DFT results

NdFe4Sb12 (space group Im-3), (110) surface, ending in 2 Sb over Fe2Sb2 and, on the other side, ending in Sb over 2 Sb by r²SCAN → mean surface excess energy per unit area 0.80 J/m2, tensile surface stress averaged over both faces and all in-plane directions 0.1 N/m
Heusler HoPd₂Sn(100) surface, HoSn termination above 2 Pd and, on the other side, 2 Pd termination above HoSn by r²SCAN → mean surface excess energy per unit area 1.30 J/m2, tensile surface stress averaged over both faces and all in-plane directions 1.5 N/m
MgRu₂Sc₃(100) surface (space group P4/mmm), 3 Sc termination above MgRu₂ and, on the other side, MgRu₂ termination above 3 Sc by r²SCAN → mean surface excess energy per unit area 1.92 J/m2, tensile surface stress averaged over both faces and all in-plane directions 1.1 N/m
FeCoAl2 (space group I4/mmm), (101) surface, ending in Fe over Al and, on the other side, ending in Al over Co by r²SCAN → mean surface excess energy per unit area 2.62 J/m2, tensile surface stress averaged over both faces and all in-plane directions 1.3 N/m
Ba₃O₇Pt₂(130) surface (space group Cc), Ba termination above Ba₃O₂ and, on the other side, Ba₆O termination above 4 O by r²SCAN → mean surface excess energy per unit area 0.63 J/m2, tensile surface stress averaged over both faces and all in-plane directions 1.0 N/m
Ag₂BeS₄Sn(103) surface (space group I4̄2m), S termination above Sn and, on the other side, Ag termination above S by r²SCAN → mean surface excess energy per unit area 0.50 J/m2, tensile surface stress averaged over both faces and all in-plane directions 0.0 N/m
N₈Sc₅Ti₃(011̄2) surface (space group R3̄m), Sc₂Ti₂N₄ termination above Sc₃TiN₄ and, on the other side, Sc₃TiN₄ termination above Sc₂Ti₂N₄ by r²SCAN → mean surface excess energy per unit area 1.42 J/m2, tensile surface stress averaged over both faces and all in-plane directions 3.4 N/m
Ca₃MgSr₄(101) surface (space group P4/mmm), Ca termination above Sr and Mg and, on the other side, Sr termination above Ca and Sr by r²SCAN → mean surface excess energy per unit area 0.51 J/m2, tensile surface stress averaged over both faces and all in-plane directions 0.3 N/m
MnNi₄(101) surface (space group I4/m), Mn termination above Ni and, on the other side, Ni termination above Ni and Ni by r²SCAN → mean surface excess energy per unit area 2.40 J/m2, tensile surface stress averaged over both faces and all in-plane directions 2.3 N/m
YRh4ZnIn2 (space group P4/mmm), (001) surface, ending in YIn over 2 Rh and, on the other side, ending in 2 Rh over ZnIn by r²SCAN → mean surface excess energy per unit area 2.07 J/m2, tensile surface stress averaged over both faces and all in-plane directions 1.7 N/m
Al₄Fe₅Si(100) surface (space group P4/mmm), Al₄Si termination above 5 Fe and, on the other side, 5 Fe termination above Al₄Si by r²SCAN → mean surface excess energy per unit area 2.46 J/m2, tensile surface stress averaged over both faces and all in-plane directions 1.0 N/m
ordered CaIn₀.₅Ga₀.₅N(001) surface (space group P4mm), Ca termination above N and In and, on the other side, Ca termination above N and Ga by r²SCAN → mean surface excess energy per unit area 0.96 J/m2, tensile surface stress averaged over both faces and all in-plane directions 2.5 N/m
O₇Si₂Sr₂Zn(110) surface (space group P4̄2₁m), Sr termination above 2 O and, on the other side, SiO termination above 2 O by r²SCAN → mean surface excess energy per unit area 1.20 J/m2, occupied surface-state energy referenced to the valence band top 0.23 eV, energy separation of unfilled surface states below the conduction-band bottom 0.61 eV, tensile surface stress averaged over both faces and all in-plane directions -0.4 N/m
MgPrPt(112̄0) surface (space group P6̄2m), Mg termination above 2 Pr and, on the other side, 2 Mg termination above 3 Pt by r²SCAN → mean surface excess energy per unit area 0.99 J/m2, tensile surface stress averaged over both faces and all in-plane directions 1.0 N/m
HoCu4Ag (space group F-43m), (100) surface, ending in 2 Cu over Ho and, on the other side, ending in Ag over 2 Cu by r²SCAN → mean surface excess energy per unit area 1.54 J/m2, tensile surface stress averaged over both faces and all in-plane directions 0.9 N/m
NSiTi₃(001) surface (space group Cmcm), TiSi termination above Ti and, on the other side, Ti termination above N by r²SCAN → mean surface excess energy per unit area 2.45 J/m2, tensile surface stress averaged over both faces and all in-plane directions 3.1 N/m
Ti3Cu3O (space group Fd-3m), (110) surface, ending in Ti2Cu3O over Cu and, on the other side, ending in Cu over 2 Ti by r²SCAN → mean surface excess energy per unit area 1.96 J/m2, tensile surface stress averaged over both faces and all in-plane directions 1.4 N/m
CuHfNiSi₂(103) surface (space group I4̄m2), Ni termination above Si and, on the other side, Cu termination above Si by r²SCAN → mean surface excess energy per unit area 1.70 J/m2, tensile surface stress averaged over both faces and all in-plane directions 1.4 N/m
B20 GeMn(111) surface, Ge termination above 3 Mn and, on the other side, Mn termination above 3 Ge by r²SCAN → mean surface excess energy per unit area 1.15 J/m2, tensile surface stress averaged over both faces and all in-plane directions 0.6 N/m
B₂CRh₂Y(001) surface (space group I4/mmm), B termination above 2 Rh and, on the other side, YC termination above B by r²SCAN → mean surface excess energy per unit area 2.01 J/m2, tensile surface stress averaged over both faces and all in-plane directions 1.4 N/m
chalcopyrite ZnGeSb2 (space group I-42d), (101) surface, ending in Sb over Zn, Sb and Ge and, on the other side, ending in Zn over Sb and Ge by r2SCAN+rVV10 → mean surface excess energy per unit area 0.76 J/m2, tensile surface stress averaged over both faces and all in-plane directions 1.2 N/m
B₃Co₇Sm₂(101̄1) surface (space group P6/mmm), B (out of CoB) termination above 3 Co and, on the other side, Co (out of CoB) termination above Sm by r²SCAN → mean surface excess energy per unit area 2.27 J/m2, tensile surface stress averaged over both faces and all in-plane directions 1.3 N/m
Bi₂GaLa₇N₂(103) surface (space group I4/mmm), La termination above N, La, Bi, La and La and, on the other side, Bi termination above La, La, Ga and N by r2SCAN+rVV10 → mean surface excess energy per unit area 1.06 J/m2, tensile surface stress averaged over both faces and all in-plane directions 1.0 N/m
B₂MnMo₂(100) surface (space group P4/mbm), Mn termination above B and, on the other side, B termination above Mo by r²SCAN → mean surface excess energy per unit area 3.18 J/m2, tensile surface stress averaged over both faces and all in-plane directions 2.8 N/m
CsCl-type MnV(100) surface, Mn termination above V and, on the other side, V termination above Mn by r²SCAN → mean surface excess energy per unit area 2.25 J/m2, tensile surface stress averaged over both faces and all in-plane directions 1.1 N/m
Cu₂Se₃SnTeZn(201̄) surface (space group Cm), Sn termination above ZnSe₂ and, on the other side, Te termination above 2 Cu by r2SCAN+rVV10 → mean surface excess energy per unit area 0.54 J/m2, tensile surface stress averaged over both faces and all in-plane directions 0.9 N/m
Cu₂Se₂SnTe₂Zn(001) surface (space group C2), Cu termination above Se and, on the other side, Te termination above Zn by r2SCAN+rVV10 → mean surface excess energy per unit area 0.69 J/m2, tensile surface stress averaged over both faces and all in-plane directions 0.8 N/m
ordered LaSe₀.₇₅S₀.₂₅(010) surface (space group Cmmm), La termination above 2 Se and, on the other side, La₂SeS termination above La by r2SCAN+rVV10 → mean surface excess energy per unit area 0.75 J/m2, tensile surface stress averaged over both faces and all in-plane directions 1.2 N/m
InPtRhTi(101) surface (space group I4̄m2), half a plane of Rh termination above In and, on the other side, half a plane of Rh termination above Ti by r²SCAN → mean surface excess energy per unit area 1.88 J/m2, tensile surface stress averaged over both faces and all in-plane directions 2.6 N/m
NbRh (space group P4/mmm), (001) surface, ending in Nb over Rh and, on the other side, ending in Rh over Nb by r²SCAN → mean surface excess energy per unit area 2.79 J/m2, tensile surface stress averaged over both faces and all in-plane directions 2.4 N/m
PdSr₂(101) surface (space group Pnma), Sr termination above Sr and, on the other side, Pd termination above Sr by r²SCAN → mean surface excess energy per unit area 0.46 J/m2, tensile surface stress averaged over both faces and all in-plane directions 1.1 N/m
ordered Hf₀.₂₅Zr₀.₇₅N(210) surface (space group Pm3̄m), Zr₂N₂ termination above HfZrN₂ and, on the other side, HfZrN₂ termination above Zr₂N₂ by r²SCAN → mean surface excess energy per unit area 2.31 J/m2, tensile surface stress averaged over both faces and all in-plane directions 2.3 N/m